Simulation summary

ωB97M-V/SMD//B3LYP-D4 with no outer waters predicts that the aqueous half-reaction [Ru(OH)5(H2O)]⁻ + H⁺ + e⁻ ⇌ [Ru(OH)4(H2O)2]⁻ (remark: this method missed its lab check; the method's mean absolute error on like measurements is 0.49 V) has a standard electrode potential vs SHE of 0.52 V. HSE06 at r²SCAN's lattice gives a fluorine–aluminum defect pair ($\mathrm{F_{i}}$–$\mathrm{Al_{Si}}$) in 4H-silicon carbide (4H polytype, charge 0, Cs symmetry, local vibrational mode: the highest of 4, mainly a stretch of C-F) (remark: may lie within the host's longitudinal optical band) a vibrational frequency in the harmonic approximation of 1022 cm^-1. r²SCAN predicts that a vacancy–tin defect pair ($\mathrm{V_{O}}$–$\mathrm{Sn_{Ga}}$) in InGaZnO$_4$ (IGZO) (P2/m, no. 10) (ordered-cation cell, O site, neighbours 1 Ga + 3 In, d$_{avg}$ = 2.15 Å, M = 0 μB (q = +3), M = 1 μB (q = +2), metastable at q = +2) (remark: one charge is never the lowest (negative U); the pair isn't bound at some charges; one vibration describes it poorly; such values missed their lab check) has an electron–phonon coupling strength (Huang–Rhys factor) in charge state +3, from the geometry of charge state +2 of 66, a ħΩ (charge +3, +3/+2 configuration coordinate) of 17 meV and a ħΩ (charge +2, +3/+2 configuration coordinate) of 20 meV. ωB97X-D3(BJ) gives the reactant complex (RC) for the ligand-exchange reaction MoF6 + AlCl3 → MoClF5 + AlCl2F in the gas phase (singlet spin state) a d(Al–F) for the bond formed by the reaction of 1.94 angstrom and a Mayer bond index of the Al-F bond that the reaction creates of 0.36. ωB97X-D3(BJ) predicts that gaseous Al(NCO)3 (name: tris(isocyanato)aluminium) has a zero-point energy of 1.143 eV. GGA-PBEsol predicts that the (132) surface of Al (aluminum) (Fm-3m, no. 225) (non-reconstructed, misoriented from the (111) plane) (remark: not checked against measurements) has a work function of 4.18 eV. Measurements on Al (Fm-3m) find a work function of 4.25 eV (approximate value). r²SCAN + Boltzmann transport with electron-phonon scattering predicts that gallium-I (lattice constants a < c < b) (remark: this method missed its lab check on Hall coefficients for a constant mean free path; so anisotropic that a polycrystal's value can lie far from the mean; may not be converged) has a normal Hall coefficient at 295 K (low field along a, negative for n-type conduction) of -6.38 ×10⁻¹⁰ m³/C, a low-field ordinary Hall constant at 295 K for a field applied along the b direction (positive if hole-like) of -0.927 ×10⁻¹⁰ m³/C, a weak-field ordinary Hall constant at 295 K for a c-axis field (positive if hole-like) of -5.51 ×10⁻¹⁰ m³/C, a direction-averaged ordinary low-field Hall coefficient R$_H$ at 295 K (negative for electrons) of -4.27 ×10⁻¹⁰ m³/C and a phonon-limited Hall mobility at 295 K from direction-averaged transport coefficients of 31 cm2/V·s. PBE0-D3(BJ)//ωB97X-D3(BJ) gives the gas-phase EI fragmentation AgCl(NH$_3$) + e⁻ → [Ag(NH$_3$)]⁺ + Cl + 2e⁻ (remark: not checked against measurements) a thermodynamic threshold (T = 0 K) of 10.03 eV. PBE0-D3(BJ)//ωB97X-D3(BJ) predicts that gaseous MoO2I (name: iododioxomolybdenum) (remark: not checked against measurements; probably a little low, as the bonds to iodine come out too short) has an EA (vertical) of 2.17 eV and an anion VDE of 2.94 eV. harmonic transition-state theory on RPBE//rev-vdW-DF2 gives the reaction I2* → 2 I* on Al/Sc-terminated Al3Sc(111) (remark: no saddle, as the path falls straight to the products; a reactant or product has no intact minimum) a log10 k$_b$ (s⁻¹ per site, unit coverages) at 300 °C of -4.1. r²SCAN with spin–orbit coupling gives Br$_3$CsHg (Pm-3m, no. 221) (after r2SCAN structural relaxation) (remark: without dispersion, so weakly bound layers or chains may lie too far apart) a specific Sharvin conductance, (001) plane of 0.0520 ×10¹⁵ S/m², a specific Sharvin conductance, (110) plane of 0.0581 ×10¹⁵ S/m² and a specific Sharvin conductance, (111) plane of 0.0590 ×10¹⁵ S/m². r²SCAN predicts that interstitial F in IrO2 (P42/mnm) (under 1 bar of F2, if no compound forms) (remark: not checked against measurements) has a log10 of the fluorine solubility (atoms per host atom) at 100 °C of -30.3, a log10 of the fluorine solubility (atoms per host atom) at 400 °C of -18.8 and a log10 of the fluorine solubility (atoms per host atom) at 800 °C of -13.4. LAK on r²SCAN geometries predicts that a Ga atom (neighbours O at 1.78, 1.80, 1.91 and 1.93 Å; nearest metal Ga at 2.95 Å; 4.72 Å from the defect) at an O vacancy (charge +1; the missing O was bonded to 1 In and 2 Ga; nearest metals Ga at 1.7 Å, In at 2.1 Å, Ga at 2.6 Å, Ga at 2.6 Å and Ga at 3.4 Å) in amorphous mixed oxide of indium, gallium and zinc in the atomic proportions 2:3:1 (remark: not checked against measurements; a learned potential made the glass; the isotropic part lacks core polarization; this form is never the stable one in HSE06) has a Ga-69 isotropic HFCC of 71.8 MHz, a principal hyperfine parameter A$_{ii}$(⁶⁹Ga), smallest by absolute value of 68.3 MHz, an intermediate-magnitude ⁶⁹Ga A-tensor principal component of 68.7 MHz and a ⁶⁹Ga hyperfine coupling A$_{zz}$ (largest-magnitude principal value) of 78.3 MHz. ωB97M-V//ωB97X-D3(BJ) gives the gas-phase dissociation Cu(dmap)2⁺ → Cu(dmap) + dmap⁺ (rearranged) (dmap: 1-dimethylamino-2-propoxo) (remark: not checked against measurements) a ΔE$_{diss}$(0 K) of 1.75 eV. r²SCAN predicts that a Ga atom (neighbours O at 1.82, 1.83, 1.86 and 1.92 Å; nearest metal Zn at 3.03 Å; 2.09 Å from the defect) at an O vacancy (charge +2; the missing O was bonded to 1 In, 2 Ga and 1 Zn; nearest metals Ga at 2.1 Å, Ga at 2.2 Å, In at 2.7 Å, Ga at 3.0 Å and Zn at 3.1 Å) in amorphous mixed oxide of indium, gallium and zinc in the atomic proportions 2:1:1 (remark: not checked against measurements; a learned potential made the glass; includes a lasting rearrangement of the glass; without the cell's charged background, about 0.2 eV higher per unit of positive charge; with the core hole its sign may differ) has a Ga 1s binding energy shift without final-state effects, relative to the Ga average in the defect-free film of 0.15 eV and a Ga 1s binding energy shift in the initial-state approximation, relative to the same atom without the defect of -0.26 eV. optB88-vdW//rev-vdW-DF2 gives *SiH$_2$N(C(CH$_3$)(NCH$_3$))(CH$_3$) → *Me-amd + *SiH$_2$ on CoSi$_2$(111) (Si-term.) (Me-amd: N,N'-dimethylacetamidinate) (remark: the same calculation in rev-vdW-DF2 missed its lab check) an E$_{TS}$ − E$_{IS}$, with the adsorbed reactant as initial state of 0.81 eV. rev-vdW-DF2 predicts that the reaction Co(tmeda)(C2H4)Cl* → Co(tmeda)Cl* + C2H4* on Al/Co-terminated CoAl(110) (tmeda: tetramethylethylenediamine) has a Co-C bond length in the transition state (breaking bond) of 2.75 angstrom, an absolute value of the transition-state imaginary frequency, frozen slab of 84 cm^-1, a net QTAIM charge on the adsorbate in the transition state of -1.05 e and an E$_{ZPE}$(TS) − E$_{ZPE}$(IS) of -0.02 eV. harmonic transition-state theory on RPBE//rev-vdW-DF2 gives the decomposition of surface-bound NH$_3$ to surface-bound NH$_2$ and H on Mo(110) with 1.7 coadsorbed C$_6$H$_6$ per nm² (1.75 nm² surface supercell) (remark: any barrier to entering the layer is left out) a log10 of the reactive sticking coefficient at 300 °C, neglecting site blocking by the layer of -6.1. harmonic transition-state theory on rev-vdW-DF2 gives CH$_3$F(ads) → CH$_3$(ads) + F(ads) on the Rh(211) surface (remark: this method missed its lab check on barriers) a log10(k$_f$/s⁻¹) at 200 °C of 2.4, a log10(k$_f$/s⁻¹) at 300 °C of 3.9, a log10(k$_f$/s⁻¹) at 400 °C of 5.1, a log10 k$_b$ (s⁻¹ per site, unit coverages) at 300 °C of -5.7 and a log10 of the fraction of gas-phase collisions with the surface that lead to reaction at 300 °C of -7.7. DFT-LDA predicts that tetragonal (P42/nmc) HfO2 with Sc on 6.25% of the cation sites and Ta on 6.25% of the cation sites (stress-free, one quasi-random Hf28Sc2Ta2O64 cell) (remark: the same calculation in r2SCAN+rVV10 missed its lab check) has an energy above the polar orthorhombic phase (Pca2_1) of 67.6 meV per formula unit. PBEsol (partly with r²SCAN force constants) + T-matrix and Boltzmann transport predicts that W on Al's site in zinc-blende AlP (F-43m) (charge +1, 2 unpaired electrons, no free-carrier scattering, 1e20 defects/cm³) (remark: the same calculation in r2SCAN missed its lab check on dopants that give free carriers; the defect's scattering is probably a little low; leaves out scattering by the defect's spin or reorientation) has a lattice thermal conductivity (LTC) at T = 200 K of 40.7 W m-1 K-1, a lattice thermal conductivity (LTC) at T = 400 K of 24.7 W m-1 K-1 and a lattice thermal conductivity (LTC) at T = 600 K of 17.8 W m-1 K-1. r²SCAN + a Boltzmann size-effect model predicts that CRu$_3$Sc (Pm-3m, no. 221) ((001) single crystal, transport along [100], fully diffuse surface scattering (p = 0)) (remark: not checked against measurements; its bulk resistivity comes from a calculation that missed its lab check) has a ρ(295 K) of a square wire, w = h = 5 nm of 47.6 micro-ohm cm, a ρ(295 K) of a square wire, w = h = 10 nm of 30.0 micro-ohm cm and a ρ(295 K) of a square wire, w = h = 20 nm of 21.2 micro-ohm cm. HSE gives an iron interstitial defect in ordered Ge$_{0.25}$Si$_{0.75}$ (P-4m2, no. 115) (atomically ordered alloy) (remark: a lower state may be missing; less sure for a partly filled d or f shell; this method missed its lab check) a (+/0) thermodynamic transition level above the valence band edge of 0.67 eV and a donor ionization energy (+/0) of 0.25 eV. r²SCAN on r²SCAN+rVV10 geometries predicts that the reaction Si-C + NH3 → Si-NH2 + H-C of one molecule with one Si-C bond in a-SiCN:H with 39 at.% H (modeled as Si$_{36}$N$_{22}$C$_{28}$H$_{54}$) (for one 1.85 Å bond taken as typical, with C (coordinated to 1 H and 3 Si, at 106°, 110° and 116° to the bond) displaced from the attacked Si (coordinated to 1 H, 1 N and 2 C)) (remark: barely checked against measurements; the glass is a bond-switching model; other bonds change too; probably about 0.2 eV too low, to judge by coupled cluster on molecules) has an energy of the activated complex relative to the free gas and the bare glass of 3.13 eV and an activation energy E$_a$ from the lowest-energy pre-reaction state at the bond of 3.27 eV.